Computed values

Q: What does HSE06 ΔSCF on r2SCAN+rVV10 geometries give for an Al atom (bonded to 3 C, and to O of the surface) of intact adsorbed AlEt3 on amorphous Al<sub>2</sub>O<sub>3</sub> with 7.2 OH groups/nm² (coverage = 0.90/nm2) (remark: its lab check passed, but had no case like this; one small patch, and a learned potential made the glass; the surface is metastable, as it has a lower form)?
A: The Al 2p3/2 chemical shift referenced to the substrate's own Al 2p3/2 line is -2.35 eV.

Q: What does PBEsol ΔSCF on r2SCAN+rVV10 geometries give for a surface Al atom (bonded to 3 N, and to C of the adsorbate; 0.1 Å above the adsorbate-free surface's top heavy atom) beside reacted CF2 (split into CF (on Al and N) and F (on Al)) on clean AlN(10-10) (coverage = 1.08/nm2) (remark: its lab check passed, but had no case like this; other products may be lower)?
A: The Al 2p3/2 chemical shift referenced to the substrate's own Al 2p3/2 line is 0.83 eV.